Computed values

reaction Ru(EtCp)2* → Ru(cyclo[C(CHCH3)CHCHCHCH])(EtCp)* + H* on Ru(0001) by rev-vdW-DF2 (remark: this method missed its lab check) -> activation barrier from the adsorbed reactant 0.39 eV, energy of the transition state relative to the gas-phase reactant -1.06 eV